compound  space group  case  expt.  functional  result
Nb2WTaMo  Amm2, No. 38  -  -  SCAN  density of states within about 0.4 eV of the Fermi energy 0.741 states/eV per atom
W3MoO12  Amm2  F substituting for O (site 1 of 5), 1 in 24  -  PBE  substitutional energy -1.04 eV
Ta2O5 (tantalum(V) oxide)  Cmmm, No. 65  (010) face, 6.6 Å film  bulk Ta2O5 (phase not stated): band gap = 4.2 eV (300 K)  PW91  calculated band gap Eg 1.91 eV
(110)-oriented LiBi surface  P4/mmm, No. 123  9.4 Å film  -  r2SCAN  surface energy γ 0.42 J/m²
(001)-oriented Co3Cu2 surface  Immm, No. 71  12.6 Å film  -  PBE  magnetic moment 0.99 Bohr magnetons per atom
SnSi2  P-3m1, No. 164  -  -  PBE  calculated band gap Eg 0.00 eV
Hf2Ta2WC5  Imm2, No. 44  -  -  PET-MAD-S 1.6 (machine-learned potential)  volume 11.4 Å³/atom
ordered InSe0.5S0.5  P21/m, No. 11  two-dimensional crystal, 2 layers  -  PBE+D3(BJ)  calculated band gap Eg 1.71 eV